Computed values

rhombohedral Be3Mo (space group R-3m, no. 166); DFT-r2SCAN; formation energy per atom -0.26 eV atom⁻¹
monoclinic VSi2O6 (space group C2/c, no. 15); r2SCAN+U; formation energy per atom -2.84 eV atom⁻¹
Gd2Zr2O7 (space group Fd-3m); DFT-r2SCAN; formation energy per atom -3.75 eV atom⁻¹
orthorhombic ZrAg2F7 (space group Cmcm, no. 63); PBE0; formation energy per atom -2.49 eV atom⁻¹